First-principles data

Compound	Symmetry	Case	Method	Result
HfO2	Pca21	F on O's site next to a vacancy of O	PBE0	E_bind for (F_O–Vac_O)^{•••} from F_O^{•} + Vac_O^{••} (> 0 is attractive) -0.27 eV; E_bind for (F_O–Vac_O)^{••} from F_O^{•} + Vac_O^{•} (> 0 is attractive) -0.16 eV; E_bind for (F_O–Vac_O)^{•} from F_O^{•} + Vac_O^{×} (> 0 is attractive) -0.01 eV; E_bind for (F_O–Vac_O)^{×} from F_O^{•} + Vac_O′ (> 0 is attractive) 0.24 eV; E_bind for (F_O–Vac_O)′ from F_O^{•} + Vac_O′′ (> 0 is attractive) 0.47 eV; E_bind for (F_O–Vac_O)′′′ from F_O′ + Vac_O′′ (> 0 is attractive) 0.86 eV
monoclinic ZrO2	-	Ge-on-Zr substitution next to a Ge-on-Zr substitution (GeZr–GeZr)	PBE0	E_bind for (Ge_Zr–Ge_Zr)^{•} from Ge_Zr^{×} + Ge_Zr^{•} (> 0 is attractive) 0.56 eV; E_bind for (Ge_Zr–Ge_Zr)^{×} from Ge_Zr^{×} + Ge_Zr^{×} (> 0 is attractive) 0.41 eV; E_bind for (Ge_Zr–Ge_Zr)′′ from Ge_Zr′′ + Ge_Zr^{×} (> 0 is attractive) 0.43 eV; E_bind for (Ge_Zr–Ge_Zr)′′′′ from Ge_Zr′′ + Ge_Zr′′ (> 0 is attractive) -0.38 eV